Compound & Space group & Case & Theory & Remark & Result \\
\hline
bare Co(0001) & - & surface Co atom (bonded to 9 Co, and to S of the adsorbate; level with the adsorbate-free surface's top heavy atom) beside reacted thiophene (rearranged), coverage 1.19 per nm² & r²SCAN on r²SCAN+rVV10 geometries & other products may be lower & ground-state Bader charge of Co 0.04 e; QTAIM charge of Co in the presence of the core hole, including the hole's charge -0.06 e; Co atomic spin moment (ground state) 1.63 μB; spin magnetic moment localised on the cobalt site with the core-level vacancy present 0.39 μB \\
MoSi2 & I4/mmm & Fe on Mo's site & DFT (r2SCAN) & not checked against measurements & relative formation energy of Fe (most stable site = 0) under extreme Mo-rich conditions, at which a native defect forms at no energy cost 3.47 eV; relative formation energy of Fe (most stable site = 0) under extreme Si-rich conditions, at which a native defect forms at no energy cost 0.00 eV; formation energy above that of the most favorable Fe site, for chemical potentials at the middle of their allowed range 0.00 eV \\